compound & space group & system & functional & CQ(⁶⁷Zn) [MHz] & net unpaired spin inside the atomic Voronoi polyhedron [electrons] \\
\hline
wurtzite ZnO & P63mc & Na on Zn's site next to Na on Zn's site, charge -1, spin 1/2, about Cs symmetry, nucleus: Zn with 4 O at 1.96 to 1.98 Å, 4.81 Å from the atom with the most spin, mean of 2 alike & DD-PBE0 on HSE06 geometries & -3.47 & 0.001 \\